formula & space group & theory & calculated bandgap energy [eV] \\
\hline
SrGe$_3$Te$_4$ & Pm & HSE & 0.87 \\